DFT results

a-Sn22.8In6.3W4O66.9 by r2SCAN+rVV10 (remark: a learned potential made the glass) => density 6.612 g/cm³, Young's modulus 104 GPa, mean coordination of the cations 5.73, mean bond length 2.049 Å, formation energy -1.81 eV/atom
a-SiC0.176 (2.244 g/cm3) by r2SCAN+rVV10 (remark: a learned potential made the glass) => Young's modulus 117 GPa, mean bond length 2.252 Å, formation energy 0.294 eV/atom, pressure -4.6 GPa